1. CuO in P63mc: LDA (VWN) (remark: doubtful: it includes the strain energy of another functional's geometry) energy relative to the I4/mmm structure 31.95 meV/atom
2. AgNaO in I4/mmm, initial space group I-4m2: LAK energy relative to the I4/mmm structure 0.00 meV/atom
3. Nb2O5 in P2/m: DFT (PBE) (remark: doubtful: it includes the strain energy of another functional's geometry) energy relative to the I4/mmm structure -81.51 meV/atom
4. Ta2O5 in Cmmm: LDA (VWN) (remark: doubtful: it includes the strain energy of another functional's geometry) energy relative to the I4/mmm structure -186.4 meV/atom
5. Mg2SiO4 in P-3m1: MACE-MPA-0 (machine-learned potential) energy relative to the I4/mmm structure -49.26 meV/atom
6. HgI in Pm-3m: rSCAN (remark: doubtful: it includes the strain energy of another functional's geometry) energy relative to the I4/mmm structure 313.1 meV/atom
7. bcc Pd: WC (remark: doubtful: it includes the strain energy of another functional's geometry) energy relative to the I4/mmm structure 4.82 meV/atom
8. fcc Cu: PW91 (remark: doubtful: it includes the strain energy of another functional's geometry) energy relative to the I4/mmm structure -39.31 meV/atom
9. low cristobalite (SiO2): rigid-ion Morse (force field) energy relative to the I4/mmm structure -39.54 meV/atom